Formula  Case  Theory  Remark  log₁₀ of the forward rate constant k_f (s⁻¹) at 200 °C  log₁₀ of the forward rate constant k_f (s⁻¹) at 300 °C  log₁₀ of the forward rate constant k_f (s⁻¹) at 400 °C  Base-10 logarithm of the per-site reverse rate constant in s⁻¹ at 300 °C and unit coverages
CH₃C(CH₂)(CH₃)N* → CH₃C(CH₂)CH₃* + N* on Mo(321)  -  harmonic transition-state theory on r2SCAN+rVV10//rev-vdW-DF2  the same calculation in rev-vdW-DF2 missed its lab check on barriers  3.9  5.7  6.9  2.1
the reaction BOC(CH3)(CHC(CH3)(O))* → acac* + B* on Ru(10-15)  acac: acetylacetonate  harmonic transition-state theory on optB88-vdW//rev-vdW-DF2  the same calculation in rev-vdW-DF2 missed its lab check on barriers  3.8  5.4  6.5  6.3